DFT results

We ran HSE06 on a (010) slab of As3CuSn2 (Cc, no. 9) (12.4 Å thick film) and found that its conduction band minimum below the vacuum level is 4.54 eV.